DFT results

* Ag<sub>4</sub>TeSe (C2/c, No. 15): DFT (r2SCAN) N(E<sub>F</sub>) 0.029 per eV per atom
* RbLiNpCl5 (C2/c): r2SCAN+rVV10 calculated direct gap E<sub>g</sub>^dir 1.92 eV, calculated energy gap including spin-orbit interaction 1.76 eV
* LaGaO2S (P4mm): DFT (r2SCAN) average electron effective mass 0.25 m0
* La<sub>2</sub>MgSnC (P4/mmm, No. 123): DFT (r2SCAN) imaginary part of the interband dielectric function at 0.5 eV 28, imaginary part of the interband dielectric function at 0.75 eV 22, imaginary part of the interband dielectric function at 1 eV 16, imaginary part of the interband dielectric function at 1.25 eV 17, imaginary part of the interband dielectric function at 1.5 eV 17, imaginary part of the interband dielectric function at 2 eV 14